Simulation summary

RPBE//rev-vdW-DF2 predicts that the reaction Rh(C2H4)2(acac)* → Rh(CH3C(O)CHC(CH2)O)(C2H4)2* + H* on Rh(111) precovered with 10.2 H per nm² (1.57 nm² cell, acac: acetylacetonate) has an ETS(covered) − ETS(clean), both relative to the gas phase of 0.44 eV.

r2SCAN+rVV10//rev-vdW-DF2 predicts that the surface reaction Al(CH3)3(ads) → Al(CH3)2(ads) + CH3(ads) on N(CH3)2-covered Mo(321) (3.6 N(CH3)2 per nm²) (supercell area of 1.11 nm²) (remark: the same calculation in rev-vdW-DF2 missed its lab check on clean surfaces' barriers; the layer rearranges into a higher form than its reference, and a lower one may exist; the clean surface's value is doubtful) has an ETS(covered) − ETS(clean), both relative to the gas phase of 1.87 eV.

rev-vdW-DF2 gives the dissociation of adsorbed CH3CH2I into adsorbed CH3CHI and H on F-precovered Ru(0001) (11.8 F atoms per nm²) (supercell area of 1.02 nm²) (remark: this method missed its lab check on clean surfaces' barriers; the barrier may be far too high, as the path may not begin at the reactant's lowest pose; the clean surface's value is doubtful) an ETS(covered) − ETS(clean), both relative to the gas phase of 1.71 eV.

r2SCAN+rVV10//rev-vdW-DF2 gives the reaction N2O* → N2* + O* on Ir(111) precovered with 1.9 (MeCp) per nm² (1.61 nm² cell) (remark: the same calculation in rev-vdW-DF2 missed its lab check on clean surfaces' barriers; the clean surface's cell may differ in width) an ETS(covered) − ETS(clean), both relative to the gas phase of -0.30 eV.